Calculated properties

second transition state of Si-O bond rupture in the wet etching of SiO₂ by aqueous OH⁻ (cluster model Si(OH)₂F-OSiH₃), 6 further explicit waters, etchant at 1 mol/L, associative path; at this point: H transfer by ωB97M-V/SMD//B3LYP-D4 -> Si-O Wiberg bond order (bond to the leaving group) 0.67, intrinsic atomic orbital charge on the central Si 1.89 e, intrinsic atomic orbital charge on the leaving O -1.03 e